Calculated properties

| crystal | system | functional | remark | IR intensity per cell from the dynamic dipole normal to the surface [km/mol] |
|---|---|---|---|---|
| α-cristobalite SiO2(101) with a single-silanol density of 4.9 nm⁻² | band of the O-H stretch of OH bonded to Ru and Si (one mode per cell) at the reacting site before the step O-Ru(C5H5)* + H2O → O-Ru(OH)* + CpH (earlier: RuCp2 binds at O-H and loses Cp as CpH), cell area 1.6 nm² | DFT (PBEsol) | not checked against measurements | 7.7 |